r2SCAN (our DFT code, free layers: 4, k points: 12, layers: 6) run on oxygen on a monolayer of Cu on Rh on Cu(111) at +2.7% strain finished: O adsorption energy at 1/4 ML = -2.06 eV, O adsorption energy from 1/4 to 1/2 ML = -0.7 eV
r2SCAN (our DFT code, free layers: 2, k points: 12, layers: 4) run on +3%-strained Co(1 ML)/Cu(111) surface with adsorbed oxygen finished: O adsorption energy at 1/4 ML = -3.50 eV
r2SCAN (VASP, free layers: 2, k points: 12, layers: 4) run on oxygen on a monolayer of Re on Pt(111) at -3% strain finished: O adsorption energy at 1/4 ML = -3.33 eV, O adsorption energy from 1/4 to 1/2 ML = -3.30 eV, O adsorption energy from 1/2 to 1 ML = -2.99 eV
the mean of r2SCAN and BEEF-vdW run on O on Ir(111) under +5% strain finished: O adsorption energy at 1/4 ML = -2.14 eV, O adsorption energy from 1/4 to 1/2 ML = -1.46 eV, O adsorption energy from 1/2 to 1 ML = -1.04 eV, change in work function at 1/4 ML = -0.05 eV, upright O vibration at 1/4 ML = 387 cm⁻¹, energy of swapping the top two layers under oxygen = 0.00 eV/atom
the mean of r2SCAN and BEEF-vdW run on chemisorbed oxygen on Ni/Cu(111) capped with one monolayer of Cu (+2% strain) finished: O adsorption energy at 1/4 ML = -1.68 eV, upright O vibration at 1/4 ML = 453 cm⁻¹, energy of swapping the top two layers under oxygen = -0.36 eV/atom
RPA (GPAW) run on O/Os(0001) finished: O adsorption energy at 1/4 ML = -2.49 eV, O adsorption energy from 1/4 to 1/2 ML = -2.25 eV, O adsorption energy from 1/2 to 1 ML = -1.51 eV
r2SCAN (VASP, four layers) run on O on Ni(111) under -2.5% strain finished: O adsorption energy at 1/4 ML = -2.45 eV, O adsorption energy from 1/4 to 1/2 ML = -1.30 eV, O adsorption energy from 1/2 to 1 ML = 0.45 eV
HSE06 (our DFT code, free layers: 2, k points: 12, layers: 4) run on O on Nb(110) under -2% strain finished: O adsorption energy at 1/4 ML = -4.74 eV, change in work function at 1/4 ML = -0.19 eV
r2SCAN (VASP, four layers) run on O* on the Mo monolayer of Mo/Rh/Ir(111) with +0.8% applied strain finished: O adsorption energy at 1/4 ML = -4.45 eV, change in work function at 1/4 ML = -0.23 eV
r2SCAN (VASP, free layers: 2, k points: 12, layers: 4) run on oxygen on a monolayer of Ti on V on Ti(0001) finished: O adsorption energy at 1/4 ML = -6.49 eV
the mean of r2SCAN and BEEF-vdW run on O/Ru/Os/Ru(0001) finished: O adsorption energy at 1/4 ML = -2.78 eV, O adsorption energy from 1/4 to 1/2 ML = -2.21 eV, O adsorption energy from 1/2 to 1 ML = -1.60 eV, change in work function at 1/4 ML = 0.24 eV, upright O vibration at 1/4 ML = 487 cm⁻¹, energy of swapping the top two layers under oxygen = 0.17 eV/atom
the mean of r2SCAN and BEEF-vdW run on chemisorbed oxygen on Tc/Ru(0001) capped with one monolayer of Ru (+2% strain) finished: O adsorption energy at 1/4 ML = -3.01 eV, O adsorption energy from 1/4 to 1/2 ML = -2.24 eV, energy of swapping the top two layers under oxygen = -0.23 eV/atom